DFT results

At the SCAN+rVV10 level, BiSeO [No. 139] shows a cell volume per atom of 20 Å3/atom.
According to TPSS, Hf3SnCGe3 [No. 156] (remark: doubtful: it includes the strain energy of another functional's geometry) has a formation energy from the elements of 0.5 eV atom⁻¹.
According to HSE06, GaFe [No. 63] (remark: not the ground state) has a density of states N(E) averaged over approximately E_F ± 0.2 eV of 0.238 states/eV per atom, a DOS spin polarization near E_F of -16.49 % and a largest local spin magnetic moment μ_spin of 2.944 μ_B.
At the r²SCAN level, SnMnNa2Te4 [No. 81] (remark: doubtful: it relaxed to a cell whose proportions differ from the given one's by over 8%) shows a m_h* (harmonic average over directions) of 1.380 m_0, an arithmetic mean of the Voigt and Reuss shear moduli of 5.09 GPa, a Young's modulus (Voigt–Reuss–Hill average) of 14.04 GPa, a highest Gamma-point phonon wavenumber of the calculated cell of 204.2 1/cm, a largest local spin magnetic moment μ_spin of 4.467 μ_B and a ν_VRH of 0.379.